formula, system, method, highest occupied level relative to vacuum on the atom side [eV], LUMO energy relative to the vacuum level on the atom's side [eV]
"one Ca atom on suspended single-layer 1H-WSe₂ with a vacancy cluster of one W plus three nearest-neighbour Se atoms, cut from the top face", "where it lands from above, in a periodic sheet of 77 atoms", HSE06+rVV10 on r²SCAN+rVV10 geometries, -5.21, -4.34
single Na atom on suspended 1H-MoS₂ monolayer with a nearest opposite-face pair of S vacancies at 4% biaxial tension, "where it lands, in a periodic sheet of 79 atoms", HSE06+rVV10 on r²SCAN+rVV10 geometries, -5.66, -4.51
Y adatom on free-standing 1L 1H-MoTe₂ with one V_Mo point defect, "where it lands, in a periodic sheet of 62 atoms", HSE06+rVV10 on r²SCAN+rVV10 geometries, -4.45, -3.63